Task: estimate the harmonic transition-state theory on optB88-vdW//rev-vdW-DF2 result for the elementary step cyclo[C(CHC)CCHCHCH]* → cyclo[C(CHC)CCCHCH]* + H* on the Ir(111) surface (remark: the same calculation in rev-vdW-DF2 missed its lab check on barriers).
Answer: log10(k$_{1}$/s⁻¹), forward step, T = 200 °C 4.5, log10(k$_{1}$/s⁻¹), forward step, T = 300 °C 6.3, log10(k$_{1}$/s⁻¹), forward step, T = 400 °C 7.5 and log10 k$_{b}$ (s⁻¹ per site, unit coverages) at 300 °C 6.9

Q: What does harmonic transition-state theory on rev-vdW-DF2 give for the reaction RuCp2* → Ru(cyclo[CCHCHCHCH])(Cp)* + H* on Ru(0001) precovered with 5.0 O per nm² (slab cell with a surface area of 1.59 nm²) (remark: this method missed its lab check on clean surfaces' barriers; may be too fast, as any rise to the separated fragments isn't counted)?
A: The log10(k$_{1}$/s⁻¹), forward step, T = 200 °C is 10.9, the log10(k$_{1}$/s⁻¹), forward step, T = 300 °C is 11.2 and the log10(k$_{1}$/s⁻¹), forward step, T = 400 °C is 11.4.

Task: estimate the harmonic transition-state theory on RPBE//rev-vdW-DF2 result for the reaction NH3* + Cl* → NH2* + HCl* on Co/Si-terminated CoSi(100).
Answer: base-10 logarithm of the per-site forward rate constant in s⁻¹ at 200 °C and unit coverages 0.7, base-10 logarithm of the per-site forward rate constant in s⁻¹ at 300 °C and unit coverages 2.8, base-10 logarithm of the per-site forward rate constant in s⁻¹ at 400 °C and unit coverages 4.2 and log10 k$_{b}$ (s⁻¹ per site, unit coverages) at 300 °C 10.4

Task: estimate the harmonic transition-state theory on r²SCAN+rVV10//rev-vdW-DF2 result for the reaction Ni(tmeda)Cl* → NiCl* + tmeda* on Al/Ni-terminated NiAl(110) (tmeda: tetramethylethylenediamine) (remark: the same calculation in rev-vdW-DF2 missed its lab check on barriers).
Answer: log10(k$_{1}$/s⁻¹), forward step, T = 200 °C 5.4, log10(k$_{1}$/s⁻¹), forward step, T = 300 °C 6.8, log10(k$_{1}$/s⁻¹), forward step, T = 400 °C 7.8 and log10 k$_{b}$ (s⁻¹ per site, unit coverages) at 300 °C 10.0

Task: estimate the harmonic transition-state theory on rev-vdW-DF2 result for the reaction Al(CH3CH(CH2)CH3)2(N(CH3)2)* → Al(CH3CH(CH2)CH3)(N(CH3)2)* + CH3CH(CH2)CH3* on Al-terminated Al3Ta(110) (remark: this method missed its lab check on barriers; the saddle is mainly another motion than the bond's breaking).
Answer: log10(k$_{1}$/s⁻¹), forward step, T = 200 °C 11.5, log10(k$_{1}$/s⁻¹), forward step, T = 300 °C 11.7, log10(k$_{1}$/s⁻¹), forward step, T = 400 °C 11.8, log10 k$_{b}$ (s⁻¹ per site, unit coverages) at 300 °C 9.6 and log10 of the fraction of gas-phase collisions with the surface that lead to reaction at 300 °C 0.0

Q: What does harmonic transition-state theory on rev-vdW-DF2 give for the reaction AlH(CH3)2F* + TiF3* → Al(CH3)2F* + TiHF3* on Al-terminated Al3Ti(110) (remark: this method missed its lab check on barriers)?
A: The base-10 logarithm of the per-site forward rate constant in s⁻¹ at 200 °C and unit coverages is 10.3, the base-10 logarithm of the per-site forward rate constant in s⁻¹ at 300 °C and unit coverages is 10.7, the base-10 logarithm of the per-site forward rate constant in s⁻¹ at 400 °C and unit coverages is 11.0 and the log10 k$_{b}$ (s⁻¹ per site, unit coverages) at 300 °C is 6.7.

Q: What does harmonic transition-state theory on RPBE//rev-vdW-DF2 give for the reaction iPr-amd* → CH3CH(CH3)NC(CH3)NC(CH3)CH3* + H* on Ni-terminated δ-Ni2Si(100) (axes b < a < c) (iPr-amd: N,N'-diisopropylacetamidinate)?
A: The log10(k$_{1}$/s⁻¹), forward step, T = 200 °C is 5.0, the log10(k$_{1}$/s⁻¹), forward step, T = 300 °C is 6.5, the log10(k$_{1}$/s⁻¹), forward step, T = 400 °C is 7.5 and the log10 k$_{b}$ (s⁻¹ per site, unit coverages) at 300 °C is 6.1.

Q: What does harmonic transition-state theory on rev-vdW-DF2 give for the reaction MoO(N(CH3)2)* → MoO* + N(CH3)2* on Mo(111) (remark: this method missed its lab check on barriers)?
A: The log10(k$_{1}$/s⁻¹), forward step, T = 200 °C is 6.6, the log10(k$_{1}$/s⁻¹), forward step, T = 300 °C is 7.8, the log10(k$_{1}$/s⁻¹), forward step, T = 400 °C is 8.6 and the log10 k$_{b}$ (s⁻¹ per site, unit coverages) at 300 °C is 9.9.

Task: estimate the harmonic transition-state theory on r²SCAN+rVV10//rev-vdW-DF2 result for the decomposition of chemisorbed or physisorbed C$_{2}$H$_{4}$ to surface-bound CH$_{2}$CH and H on N/Ti-terminated TiN(100) (remark: the same calculation in rev-vdW-DF2 missed its lab check on barriers).
Answer: log10(k$_{1}$/s⁻¹), forward step, T = 200 °C -1.3, log10(k$_{1}$/s⁻¹), forward step, T = 300 °C 1.1, log10(k$_{1}$/s⁻¹), forward step, T = 400 °C 2.8, log10 k$_{b}$ (s⁻¹ per site, unit coverages) at 300 °C 6.7 and log10 of the fraction of gas-phase collisions with the surface that lead to reaction at 300 °C -10.0

Task: estimate the harmonic transition-state theory on RPBE//rev-vdW-DF2 result for SiCl(CH$_{3}$)$_{3}$* dissociation to Si(CH$_{3}$)$_{3}$* + Cl* at the (111) surface of nickel (remark: the reactant is unbound in this method, so this means little).
Answer: log10(k$_{1}$/s⁻¹), forward step, T = 200 °C 0.7, log10(k$_{1}$/s⁻¹), forward step, T = 300 °C 2.7 and log10(k$_{1}$/s⁻¹), forward step, T = 400 °C 4.1

Task: estimate the harmonic transition-state theory on rev-vdW-DF2 result for H* + RuCl4* → HCl* + RuCl3* on Ru/Si-terminated CsCl-type RuSi(110) (remark: this method missed its lab check on barriers; only an estimate, as no saddle converged).
Answer: base-10 logarithm of the per-site forward rate constant in s⁻¹ at 200 °C and unit coverages 2.3, base-10 logarithm of the per-site forward rate constant in s⁻¹ at 300 °C and unit coverages 4.3, base-10 logarithm of the per-site forward rate constant in s⁻¹ at 400 °C and unit coverages 5.8 and log10 k$_{b}$ (s⁻¹ per site, unit coverages) at 300 °C 10.0

Task: estimate the harmonic transition-state theory on rev-vdW-DF2 result for the reaction Hf(HBr)(NH2)Br* → Hf(NH2)Br* + HBr* on Hf/N-terminated HfN(100) (remark: this method missed its lab check on barriers; the program warned about an electronic state; freeing the products takes more than this barrier; only an estimate, as no saddle converged; a reactant or product has no intact minimum).
Answer: log10(k$_{1}$/s⁻¹), forward step, T = 200 °C 11.3, log10(k$_{1}$/s⁻¹), forward step, T = 300 °C 11.5 and log10(k$_{1}$/s⁻¹), forward step, T = 400 °C 11.7

Task: estimate the harmonic transition-state theory on optB88-vdW//rev-vdW-DF2 result for the surface reaction Ti(CH$_{3}$)$_{2}$(ads) + H(ads) → Ti(CH$_{3}$)(ads) + CH$_{4}$(ads) on Si-terminated C49 TiSi$_{2}$(021) (a < c < b setting) (remark: the same calculation in rev-vdW-DF2 missed its lab check on barriers; a bond is so stretched that an adsorbate may be little more than its pieces; the barrier may be far too high, as the path may not begin at the reactant's lowest pose; the path may not begin at the reactant's pose).
Answer: base-10 logarithm of the per-site forward rate constant in s⁻¹ at 200 °C and unit coverages 2.2, base-10 logarithm of the per-site forward rate constant in s⁻¹ at 300 °C and unit coverages 4.3 and base-10 logarithm of the per-site forward rate constant in s⁻¹ at 400 °C and unit coverages 5.7

Q: What does harmonic transition-state theory on RPBE//rev-vdW-DF2 give for the loss of the N(CH$_{3}$)$_{2}$ ligand from Mo(N(CH$_{3}$)$_{2}$)* to give Mo* + N(CH$_{3}$)$_{2}$* on the Si termination of Mo$_{5}$Si$_{3}$(110)?
A: The log10(k$_{1}$/s⁻¹), forward step, T = 200 °C is -4.0, the log10(k$_{1}$/s⁻¹), forward step, T = 300 °C is -1.2, the log10(k$_{1}$/s⁻¹), forward step, T = 400 °C is 0.8 and the log10 k$_{b}$ (s⁻¹ per site, unit coverages) at 300 °C is 7.5.

Q: What does harmonic transition-state theory on RPBE//rev-vdW-DF2 give for CH$_{3}$NCH* dissociation into CH$_{3}$N* and CH* on the Al-terminated θ-CuAl$_{2}$(001) surface?
A: The log10(k$_{1}$/s⁻¹), forward step, T = 200 °C is 1.7, the log10(k$_{1}$/s⁻¹), forward step, T = 300 °C is 3.7, the log10(k$_{1}$/s⁻¹), forward step, T = 400 °C is 5.1 and the log10 k$_{b}$ (s⁻¹ per site, unit coverages) at 300 °C is -6.9.

Q: What does harmonic transition-state theory on r²SCAN+rVV10//rev-vdW-DF2 give for the elementary step BH$_{2}$OC(CH$_{3}$)(CHC(CH$_{3}$)(O))(ads) → acac(ads) + BH$_{2}$(ads) on the Rh(111) surface (acac: acetylacetonate) (remark: the same calculation in rev-vdW-DF2 missed its lab check on barriers; the slab's lower magnetic state isn't used)?
A: The log10(k$_{1}$/s⁻¹), forward step, T = 200 °C is 6.5, the log10(k$_{1}$/s⁻¹), forward step, T = 300 °C is 7.7, the log10(k$_{1}$/s⁻¹), forward step, T = 400 °C is 8.5, the log10 k$_{b}$ (s⁻¹ per site, unit coverages) at 300 °C is 7.9 and the log10 of the fraction of gas-phase collisions with the surface that lead to reaction at 300 °C is 0.0.